SrSb2Fe2O7 (R32) by PBE+U -> lattice constant a 5.562 Å, lattice constant c 24.20 Å